When H interstitial in amorphous In-Ga-Zn-O (In:Ga:Zn = 1:1:4) (156-atom sample no. 5, Fermi level at the conduction band minimum, against ½H2) is calculated with HSE06 (relaxed in HSE06) (remark: a learned potential made the glass; the activation energy is too high, to judge by measurements), the formation energy of the most stable site plus percolation barrier for migration, charge +1 is 0.51 eV.
When the initial uptake of RuO4 after the inhibitor (dimethylamino)trimethylsilane (100 Pa; a layer with a one-molecule gap in each cell wherever it stays, which leaves SiOCH with none) on bare Cu(111) surface versus a methylated amorphous SiO2 surface used to model SiOCH, with 2.8 Si-CH3 and 1.4 OH per nm² (precursor at 10 Pa) is calculated with transition-state theory on rev-vdW-DF2//r²SCAN+rVV10 (no better than guessing on published processes) (remark: this method missed its lab check on sticking probabilities; first steps on ideal surfaces, not a film's selectivity; one patch of a glass that a learned potential made; the slab may have a lower form; this approach missed its lab check on selectivity; uptake on Cu(111) may be too high; uptake on SiOCH may be too low), the decadic logarithm of the uptake rate ratio r(Cu(111))/r(SiOCH) at 150 °C is 13.8, the decadic logarithm of the uptake rate ratio r(Cu(111))/r(SiOCH) at 250 °C is 11.9 and the decadic logarithm of the uptake rate ratio r(Cu(111))/r(SiOCH) at 350 °C is 10.6.
We ran rev-vdW-DF2//r²SCAN+rVV10 on the reaction OH* + aniline → NHPh* + H2O on a-SiO2 with a surface OH coverage of 4.1 per nm² (1.45 nm² cell) (remark: not checked against measurements; one patch of a glass that a learned potential made; the gaseous product is hardly bound there; the slab has a lower form) and found that its ΔE, separated reactants → adsorbed products is 0.60 eV.
When a shorted capacitor of polar (Pca21) Hf0.5Zr0.5O2 (001) between Ti-ended TiB2(0001) electrodes (8 cation planes thick, ordered alloy, AlB2-type TiB2 strained to fit the film, abrupt single-domain model, polarization counted from cubic fluorite, planes counted from the interface that the polarization points away from) is calculated with r²SCAN+rVV10 (remark: not checked against measurements), the Fermi-level density of states of cation layer 7 is 0.24 per eV per cation and the Fermi-level density of states of cation layer 8 is 0.46 per eV per cation.
When one Mo atom on free-standing graphene with a divacancy whose 4 rim atoms each carry one H (at the transition state for passing through) is calculated with r²SCAN+rVV10, the distance from the sheet's mid-plane is 2.47 Å, the atoms-in-molecules (AIM) charge on Mo is 0.63 e, the Hirshfeld moment on Mo is 4.45 μB, the spin moment of the whole cell (N↑ − N↓) is 6 μB, the shortest Mo–H interatomic distance is 1.75 Å and the shortest Mo–C interatomic distance is 2.31 Å.
We ran HSE06 ΔSCF on r²SCAN+rVV10 geometries on a surface Mg atom (bonded to 3 F and 2 O, and to O of the adsorbate; 0.6 Å below the adsorbate-free surface's top heavy atom; one of 3 alike) beside adsorbed atomic O on fluorinated MgO(111), with 13.1 bridging F per nm² (coverage 1.09 per nm²) (remark: its lab check passed, but had no case like this; its calibration, in a metal, may not carry over; a bond of the surface opens) and found that its binding energy E_b of the magnesium 2p3/2 level with respect to the vacuum level of the surface without adsorbates (calibrated to one measured line) is 57.15 eV.
When Hf0.5Zr0.5O2:Al,Nb (12.5 and 12.5 cat%, respectively) in the monoclinic P21/c phase (stress-free, one quasi-random Hf12Zr12Al4Nb4O64 cell) is calculated with r²SCAN+rVV10, the ECN(Nb) is 6.2, the mean bond length at Nb sites is 2.024 Å, the ECN(O) is 3.2 and the mean bond length at O sites is 2.084 Å.
We ran rev-vdW-DF2 on MoHBr3 adsorbed on the Mo(110) surface (remark: this method missed its lab check; some starts fell apart, so it may be short-lived) and found that its formation energy, ΔE_form, using solid Mo, HBr gas and H2 gas as references is -5.84 eV.
We ran DFT-r2SCAN on O interstitial in amorphous In-Ga-Zn-O (In:Ga:Zn = 1:4:1) (at a site where it rests at charge 0 as a peroxide ion, with O bonded to In at 2.17 Å, In at 2.23 Å, and O bonded to Ga at 1.93 Å, Ga at 2.02 Å, Fermi level at the conduction band minimum, against ½O2) (remark: a learned potential made the glass; not checked against measurements, and a related check on crystals missed; a single hole may be bound too weakly; one site in one model) and found that its defect formation energy, q = -1 is 0.04 eV.
When the reaction MoCl5 → MoCl4* + Cl* at a full inhibitor layer of 1,2,4-triazole (bound by triazole → C2H2N3* + ½ H2; 5.6 per nm²), less one molecule per cell, on pristine (100) surface of TiN (1.78 nm² cell) is calculated with r²SCAN+rVV10 (remark: not checked against measurements), the ΔE, separated reactants → adsorbed products is -2.91 eV.
When the reaction MoO2Cl2 → MoO2Cl2* (between the inhibitors) at a full inhibitor layer of pyridine (bound by pyridine → C5H4N* + H*; 3.8 per nm²) on bare (001) face of TiSi2 in the C54 structure (Strukturbericht notation) (1.57 nm² cell, gas at 10 Pa) is calculated with transition-state theory on optB88-vdW//r²SCAN+rVV10 (remark: not checked against measurements; a lower path may exist; from a constrained structure, not a true saddle; the adsorbed precursor is ionized, so this holds only at about one per cell; the product can fall back, so it assumes a further step that takes 1 s; the slab has a lower form; the top may be a constrained point on the way into the layer; with estimated vibrations), the log10(net TOF / s⁻¹) at 250 °C, without competing reactions is 3.4, the log10(net TOF / s⁻¹) at 400 °C, without competing reactions is -0.4 and the log10(net TOF / s⁻¹) at 550 °C, without competing reactions is -2.8.
We ran DD-PBE0 on HSE06 geometries on an As atom occupying an Al lattice site in alpha-alumina (charge -1, spin 1/2, about C3 symmetry) and found that its sum of Al atomic spin populations is 0.02 electrons, its sum of As atomic spin populations is 0.66 electrons and its sum of O atomic spin populations is 0.33 electrons.
When Al substituting for Sc at the Σ11 (113)[1-10] symmetric tilt grain boundary in L12 Al3Sc (1.81 solute atoms per nm²) is calculated with r²SCAN + Landauer transport (remark: this method missed its lab check on pure metals' clean boundaries; may not be converged), the excess specific resistance relative to the clean boundary is -0.27 fΩ m², the area-specific resistance is 1.47 fΩ m², the average probability of electron reflection is 45.7 % and the ballistic Landauer conductance per unit area is 0.3116 ×10¹⁵ S/m².
When an H atom (of a hydroxyl; nearest O at 1.020 and 1.53 Å; its O has Zn at 2.00 Å (which has 4 O), In at 2.17 Å (6 O), In at 2.24 Å (6 O)) at interstitial H (charge +1; as a hydroxyl; nearest metals Zn at 2.3 Å, Zn at 2.4 Å, In at 2.4 Å, Zn at 2.4 Å and In at 2.8 Å) in amorphous indium-zinc oxide (1:2 In:Zn) is calculated with DFT-r2SCAN (remark: such values missed their lab check, which had only other elements; a learned potential made the glass), the C_Q (e²qQ/h) of ²H is 0.148 MHz and the asymmetry parameter η of the electric field gradient tensor is 0.05.
When the reaction Si-CH3 + HCl → Si-Cl + CH4 of one molecule with one Si-CH3 bond in non-crystalline SiC hydrogenated to 42 at.% H (cell formula Si40C44H60) (at one 1.89 Å bond picked as typical, with the attacked Si bonded to 4 C, and the leaving C to 3 H and 1 Si at angles of 111°, 111° and 112° to the bond) is calculated with r²SCAN+rVV10 (remark: not checked against measurements; the glass is a bond-switching model), the initial-state energy (molecule next to the bond) referenced to the free gas and the bare glass is 0.70 eV.
We ran r²SCAN-D4/SMD//B3LYP-D4 on the cleavage of the Ge–Si bond by aqueous OH⁻ in the GeH(GeH3)(SiH3)-SiH3 cluster model of SiGe (3 further explicit waters, etchant at 1 mol/L, direct path with no adduct) (remark: this method missed its lab check) and found that its free energy of the pre-reaction complex with respect to the isolated reactants at 25 °C is 31.1 kJ mol⁻¹, its free energy at 25 °C of the bond-cleaved intermediate with a new group on the centre, relative to the isolated reactants is 117.5 kJ mol⁻¹, its Gibbs energy ΔG of transition state 2 (transfer of hydrogen) relative to the infinitely separated reactants at 25 °C is 114.0 kJ mol⁻¹ and its free energy of the product complex with respect to the isolated reactants at 25 °C is 35.9 kJ mol⁻¹.
We ran HSE06 (relaxed in HSE06) on interstitial O in amorphous InGaZnO4 (cooled at 270 K/ps) (at a site where it rests at charge 0 as a peroxide ion, with O bonded to Ga at 2.10 Å, In at 2.19 Å, Ga at 2.28 Å, and O bonded to In at 2.22 Å, In at 2.24 Å) (remark: a learned potential made the glass; not checked against measurements, and a related check on crystals missed; one site in one model; includes a lasting rearrangement of the glass) and found that its effective electron–electron correlation energy U is -0.35 eV.
When an interstitial Tl in organosilicate glass (SiCOH) with CH2 making up a quarter of the inter-silicon bridges (charge 0, mean over cells' lowest sites) is calculated with DFT-r2SCAN (remark: not checked against measurements; the glass is a bond-switching model), the incorporation energy with respect to bulk Tl is 1.67 eV and the solution energy relative to a free Tl atom is -0.41 eV.
When a single Al vacancy on Zr4Al3(10-11) (P6/mmm structure, Al/Zr termination) (top atoms shifted to the lowest form found in the cut's own cell) is calculated with DFT-PBEsol (remark: not checked against measurements), the effective formation energy at 300 °C relative to the stoichiometric bulk crystal is 1.03 eV.
We ran HSE06-D3(BJ)//r²SCAN+rVV10 on the reaction Mg(C2H5)2* → Mg vacancy + Mg(C2H5)2(g) at a top Mg atom (originally bonded to 5 Cl) on MgCl2(10-14) (1.56 nm² cell) (remark: not checked against measurements) and found that its ΔE_des of the etch product is 2.56 eV.
When a free-standing (112) film of 8 cation layers cut from tetragonal (P42/nmc) ZrO2 (indexed on a 3.6 × 3.6 × 5.2 Å cell, in-plane lattice relaxed, with areas as cut, bare) is calculated with HSE06 on r²SCAN+rVV10 geometries (remark: not checked against measurements), the relative energy of the parent bulk polymorph, referenced to bulk monoclinic P21/c is 95.3 meV per cation.
When interstitial Mn in 4H-silicon carbide (P6_3mc) (4H polytype, charge +1, no free-carrier scattering, 1e20 defects/cm³, averaged over directions) is calculated with HSE06 (partly with r²SCAN force constants) + T-matrix and Boltzmann transport (remark: the same calculation in r2SCAN missed its lab check on dopants that give free carriers; the defect's scattering is probably a little low), the k_L (T = 300 K, boundary scattering length 20 nm) is 25.3 W/m-K, the k_L (T = 300 K, boundary scattering length 100 nm) is 55.8 W/m-K and the k_L (T = 300 K, boundary scattering length 1000 nm) is 112 W/m-K.
We ran r²SCAN+rVV10 on trichloro(propyl)silane adsorbed on bare ruthenium(0001) (1.01 nm² cell) and found that its energy change on adsorption of the intact molecule (negative if bound) is -1.11 eV.
When an Os atom occupying a Hf lattice site in monoclinic hafnium oxide (net spin 1 μB at charge -3 and 0 μB at charge -4, in a metastable form at charge -3) is calculated with DFT-r2SCAN (remark: one charge is never the lowest (negative U); such values missed their lab check), the Franck–Condon relaxation energy in charge state -3 after a vertical transition from charge state -4 is 0.87 eV, the S (q = -3, from the q = -4 geometry) is 22, the effective phonon energy ħΩ in charge state -3, along the -3/-4 configuration coordinate is 32 meV, the Franck–Condon relaxation energy in charge state -4 after a vertical transition from charge state -3 is 0.85 eV, the S (q = -4, from the q = -3 geometry) is 21 and the effective phonon energy ħΩ in charge state -4, along the -3/-4 configuration coordinate is 33 meV.
When the reaction Ta(N(CH3)2)3N* + H* → Ta(N(CH3)2)2N* + HN(CH3)2* on N-terminated ε-TaN(10-11) is calculated with harmonic transition-state theory on rev-vdW-DF2 (remark: this method missed its lab check on barriers; a lower path, on which other bonds change too, may exist), the log10 k_fwd (s⁻¹ per site, unit coverages) at 200 °C is -10.1, the log10 k_fwd (s⁻¹ per site, unit coverages) at 300 °C is -6.0, the log10 k_fwd (s⁻¹ per site, unit coverages) at 400 °C is -3.1 and the log10 of the reverse rate constant in s⁻¹ at 300 °C, per site at unit coverages is -5.9.
When *CH3CH(CH3)OH → *CH3CH(CH3)O + *H over W(110) is calculated with rev-vdW-DF2 (remark: not checked against measurements), the ΔE of reaction with adsorbates at infinite separation is -1.53 eV.
We ran ωB97M-V//ωB97X-D3(BJ) on the gas-phase oxidative addition Ru(CH2CHCHCH2)(CO)2 + Si2H6 → Ru(CH2CHCHCH2)(SiH3)2(CO)2 (remark: this method missed its lab check on activation energies) and found that its enthalpic barrier at 298 K from infinitely separated reactants along the singlet reaction path is -23.5 kJ mol⁻¹.
When the aqueous conversion of [MoO2(PO4)(OH)(H2O)]²⁻ (distorted octahedral, singlet, ligand bound by 2 phosphoryl O) to [MoO3(HPO4)]²⁻ (tetrahedral, singlet, ligand bound by 1 phosphoryl O, protonated at phosphoryl O) (balanced by liquid water; ligand, in any protonation state: phosphate) is calculated with ωB97M-V/SMD//B3LYP-D4 with no outer waters (remark: not checked against measurements), the ΔG° at 25 °C is -14.4 kJ mol⁻¹.
We ran RPBE on r²SCAN geometries on Cu substituted at the Ti position in non-crystalline Ti47N33O20 (mean over sites) (remark: not checked against measurements; a learned potential made the glass; only 1 site gave a value; sites were chosen for an easy hop of the host's atom) and found that its energy barrier for hopping into an adjacent Ti vacancy is 0.48 eV and its vacancy-hop activation energy relative to Ti self-diffusion (migration barrier difference minus binding energy) is -0.38 eV.
We ran HSE06 on r²SCAN geometries on an In atom (bonded to 6 O; 2.19 Å from the defect) at an O vacancy (charge +2; the missing O was bonded to 3 In; nearest metals In at 2.2 Å, In at 2.4 Å, In at 2.6 Å, In at 3.2 Å and Zn at 3.3 Å) in amorphous indium-zinc oxide (2:1 In:Zn) (remark: such values missed their lab check, which had only other elements; a learned potential made the glass) and found that its ¹¹⁵In NMR quadrupolar coupling parameter C_Q is -161 MHz.
When an O atom (bonded to 1 In and 2 Ga; 2.53 Å from the defect) at an O vacancy holding one H (charge -1; as H on metal; the missing O was bonded to 2 In and 2 Ga; nearest metals In at 2.0 Å, In at 2.3 Å, Ga at 2.3 Å, Ga at 2.3 Å and In at 2.9 Å) in amorphous multicomponent oxide with In, Ga and Zn cations in a mole ratio of 3:2:1 is calculated with DFT-r2SCAN (remark: not checked against measurements; a learned potential made the glass; it may ionize in a larger cell; metals trap two of the electrons, and in HSE06 such forms are almost never as stable as charge +1; without the cell's charged background, about 0.2 eV higher per unit of positive charge; with the core hole its sign may differ), the initial-state ΔBE(O 1s) vs. the O mean in the defect-free film is -0.22 eV and the change in the atom's initial-state O 1s binding energy on introducing the defect is -0.08 eV.
When substitutional Ta at the Co site 0.2 Å below the Al/Co-terminated CoAl(110) surface is calculated with RPBE on rescaled rev-vdW-DF2 geometries (remark: the same calculation in rev-vdW-DF2 missed its lab check on pure metals; reference state: run without spin, though it may be magnetic), the energy of the impurity at this site relative to the same kind of site 4.1 Å deep (negative means more stable here) is -1.16 eV.